First-principles data

At the r2SCAN meta-GGA level, polar orthorhombic Hf0.5Zr0.5O2 (space group 29) with cation-site Al at 6.25% and compensating O vacancies on 1.56% of the O sublattice (ε_biax = +1%, (111) film, one Hf15Zr15Al2O63 SQS, monodomain, axes: 1 long, 3 along P (P = 0 in fluorite)) (remark: not checked against measurements) shows an elastic modulus C11 of 263 GPa, an elastic modulus C22 of 368 GPa, an elastic modulus C33 of 385 GPa, an elastic modulus C23 of 124 GPa, an elastic modulus C13 of 75 GPa and an elastic modulus C12 of 96 GPa.
According to B3LYP-D4/C-PCM, the first transition state in the aqueous cleavage of the Ge-H bond of Ge(SiH3)(OH)2-H (a cluster model of SiGe) by OH⁻ (3 further explicit waters, etchant at 1 mol/L, associative path; at this point: Ge-O forms and H transfer) has a length of the Ge–H bond to the leaving group of 1.538 angstrom, a magnitude of the unstable-mode frequency of 768 cm^-1, a r(Ge–O, forming) of 2.853 angstrom and an attack angle relative to the bond to the leaving group of 76 °.